{"compound": "clean As-terminated Si(001)-(2×1)", "system": "neutral Sn atom on Si's site, 2.36 nm² cell", "method": "HSE06-D3(BJ)//r²SCAN+rVV10", "remark": "r2SCAN+rVV10 missed its lab check", "segregation energy from the ninth atomic layer to the second atomic layer (negative if favourable) [eV]": -0.47, "segregation energy from the ninth atomic layer to the third atomic layer (between the dimer rows) (negative if favourable) [eV]": -0.39, "segregation energy from the ninth atomic layer to the fourth atomic layer (between the dimer rows) (negative if favourable) [eV]": -0.28, "segregation energy from the ninth atomic layer to the fourth atomic layer (under a dimer row) (negative if favourable) [eV]": 0.23, "segregation energy from the ninth atomic layer to the sixth atomic layer (negative if favourable) [eV]": -0.01}